First-principles data

Q: What does DFT-HSE06 give for K2LiAlP2 in Ibam?
A: The calculated band gap is 2.69 eV.